## Ga5As4Sb in R3m, -2.4% uniaxial strain along [0001]
PBEsol results
theoretical band gap: 0.00 eV

## vanadium tungsten nitride (VWN2) in Pmm2, pressure: 5 GPa
PBEsol results
longest distance from W to its first shell of neighbours: 2.133 Å
change in volume: -1.286 %

## barium tin titanium oxide (Ba2SnTiO6) in Amm2
PBEsol results
mean electron effective mass: 0.42 electron masses

## AlNbO4 in P21/c
GW (G0W0 from PBE) results
theoretical band gap: 2.80 eV